RPA@PBEsol run on gamma′-PdFe3N (remark: doubtful: it includes the strain energy of another functional's geometry) finished: formation energy from the elements = -0.18 eV per atom
r2SCAN+D4 run on AgAl2Se3I (space group Cm) (remark: doubtful: it includes the strain energy of another functional's geometry) finished: formation energy from the elements = -0.84 eV per atom
MS-B86bl run on ordered Sn0.125Ge0.875 (space group P3m1) (remark: doubtful: it includes the strain energy of another functional's geometry) finished: formation energy from the elements = 0.05 eV per atom
DFT-r2SCAN run on IrPt3 intermetallic (space group Pmmm) finished: formation energy from the elements = 0.06 eV per atom
DFT-HSE06 run on Ag2In3Sn intermetallic (space group Fmm2) finished: formation energy from the elements = -0.02 eV per atom
DFT-PBEsol run on MgAgZn intermetallic (space group P-6m2) finished: formation energy from the elements = -0.15 eV per atom
DFT-r2SCAN run on yttrium zirconium scandium phosphide (Y4ZrSc3P4) (space group C2/m) finished: formation energy from the elements = -1.20 eV per atom
DFT-PBEsol run on nickel germanide (NiGe) (space group P4/nmm) finished: formation energy from the elements = -0.28 eV per atom